Calculated properties

Q: What does SCAN give for Si_N in trigonal Al2NAs (P3m1, no. 156) (substituted fraction x = 1/9)?
A: The density of states within about 0.4 eV of the Fermi energy is 0.111 states/eV per atom.

Task: estimate the r2SCAN+D3(BJ)-ATM result for S_As in tetragonal ordered In0.75Al0.25As (I-42m, no. 121) (substituted fraction x = 1/16).
Answer: substitution energy E_sub 0.10 eV

Measurements on Te2As2Se (amorphous) find an optical gap of 0.83 eV (298 K, glass; edge at 15% transmission, 0.178 cm thick (absorption about 8 cm-1), optical transmission).
Task: estimate the HSE06+D3 result for rhombohedral Te2As2Se (R-3m, no. 166).
Answer: theoretical band gap 0.78 eV

Q: What does HISS+SOC give for the (100) facet of orthorhombic Ag2SnS2Se (Cmc2_1, no. 36) (film thickness 6.1 Å)?
A: The conduction band minimum below the vacuum level is 3.70 eV.